DFT results

We ran PBE0-D3(BJ) on r2SCAN+rVV10 geometries on one HCl molecule in organosilicate glass (SiCOH) with CH3/Si = 1/3 (Si30C10O55H30 model) (at one cell's bottleneck, in a ring of 13 Si and 13 O atoms, centred 1.07 Å from the nearest atom of the undisturbed glass, closest contact H to O 1.76 Å) (remark: not checked against measurements; the glass is a bond-switching model; one of the path's saddles is unconfirmed, so the barrier may be too low; the top is approximate, as no saddle converged) and found that its permeation barrier (highest point on the lowest-barrier path through the glass, relative to the free gas) is 0.30 eV and its activation energy for diffusion, from the most stable site to the top of the easiest path through the glass is 0.74 eV.
When Cu(CN)4³⁻ (aq) (tetrahedral, singlet, ligand bound by 4 C; ligand, in any protonation state: cyanide) is calculated with ωB97M-V/SMD//B3LYP-D4 with no outer waters, the lowest Wiberg bond order from Cu to the ligand's C is 0.25 and the highest Wiberg bond order from Cu to the ligand's C is 0.26.
We ran CCSD(T)//PBE0-D3(BJ) on the gas-phase reaction NiMe2(cod) → NiMe(cod) + Me (cod: 1,5-cyclooctadiene) (remark: a large T1 diagnostic) and found that its enthalpy of bond dissociation at 298 K is 213.5 kJ mol⁻¹.
We ran LAK + Boltzmann transport with a constant mean free path on BaHg [Pm-3m] (r2SCAN structure) (remark: the same calculation in r2SCAN missed its lab check; the mean Hall coefficient's sign depends on the scattering that is assumed) and found that its low-field ordinary Hall constant at 295 K (positive if hole-like) is 1.64 ×10⁻¹⁰ m³/C.
When ZnEt2 adsorbed on bare Rh(111) (coverage 1.01 per nm², reacted: split into ZnC2H5 (on Rh) and C2H5 (on Rh), 1 Zn-C bond opened) is calculated with r2SCAN+rVV10, the nonlocal correlation contribution to the adsorption energy (dispersion) is -0.62 eV.
When nucleophilic attack by F⁻(aq) on the SiON model cluster Si(OSiH3)2(NH2)-OSiH3 with rupture of the Si–O bond (3 further explicit waters, etchant at 1 mol/L, an alternative to the lowest path found, associative path) is calculated with r2SCAN-D4/SMD//B3LYP-D4 (remark: this method missed its lab check), the largest free energy barrier at 25 °C measured from the reactants or any preceding minimum is 79.3 kJ mol⁻¹.
When tricarbonyl(trimethylenemethane)ruthenium adsorbed on a full inhibitor layer of 2,2,6,6-tetramethyl-3,5-heptanedione (enol) (bound by Hthd + NH2* → C11H19O2* + NH3; 1.7 per nm²) on amorphous Si3N4 with 4.3 NH2 and 4.3 NH per nm² (1.16 nm² cell) is calculated with transition-state theory on HSE06-D3(BJ)//r2SCAN+rVV10 (remark: not checked against measurements; one patch of a glass that a learned potential made; the slab has a lower form; with estimated vibrations), the common logarithm of k_des in s⁻¹ for the molecularly adsorbed species leaving intact at 150 °C is 12.8.
We ran PBEsol on rescaled r2SCAN geometries on a free-standing (010) slab, 0.18 nm thick, of titanium monosilicide [Pnma, #62] (1 atomic layer, 300 K, current along [100]) (remark: not checked against measurements; partly reconstructed from the ideal cut; functionals differ widely on its moments) and found that its width-normalized ballistic conductance at ΔEF = -0.2 eV is 0.622 G₀/nm, its width-normalized ballistic conductance at ΔEF = -0.1 eV is 0.288 G₀/nm, its width-normalized ballistic conductance at ΔEF = +0.1 eV is 0.362 G₀/nm and its width-normalized ballistic conductance at ΔEF = +0.2 eV is 1.80 G₀/nm.